First-principles data

| compound | system | functional | remark | IR intensity per cell from the dynamic dipole normal to the surface [km/mol] |
|---|---|---|---|---|
| otherwise H-covered Si(110) | band of the symmetric Ge-H stretch of GeH3 bonded to Si (one mode per cell) at the reacting site before the step GeH3* → GeH* + H2(g) (at two bonded surface atoms (Si-GeH3 and Si-H)), 1.3 nm² cell | r2SCAN+rVV10 | not checked against measurements; this method's intensities are noisy on Si and Ge, and weak ones by twofold or more | 45 |
| (101)-oriented alpha-cristobalite SiO2 with 4.9 Q3 Si-OH surface sites per nm² | band of the antisymmetric deformation of CH3 bonded to O (2 modes per cell) at the reacting site after the step O-H* + Si(nPr)(OMe)3 → O-Si(nPr)(OMe)2* + MeOH, cell area 1.6 nm² | GGA-PBEsol | not checked against measurements; the product may have lower forms | 7.0 |